4H-SiC (P63mc), Ge on Si's site next to O on C's site, 4H polytype, charge +1, spin 1/2, on the hexagonal site of C and the quasi-cubic site of Si, about Cs symmetry, nucleus: Si with 4 C at 1.87 to 1.89 Å, 3.09 Å from the atom with the most spin, mean of 2 alike; HSE06 hybrid DFT; Voronoi atomic spin population ρ: 0.008 electrons; site-projected net spin of s character (PAW sphere): 0.002 electrons; p-orbital spin population in the atom's PAW sphere: 0.002 electrons
ferroelectric orthorhombic HfO2, carbon-on-oxygen substitution neighboring a scandium-on-hafnium substitution (C_{O}–Sc_{Hf}), charge 0, spin 1/2, on the O site with 3 Hf at a mean 2.10 Å, about C1 symmetry, nucleus: Hf with 7 O at 2.03 to 2.25 Å, 4.64 Å from the atom with the most spin; r2SCAN on HSE06 geometries (remark: this charge is never the stable one; the electron may be partly the host's own); Voronoi atomic spin population ρ: 0.004 electrons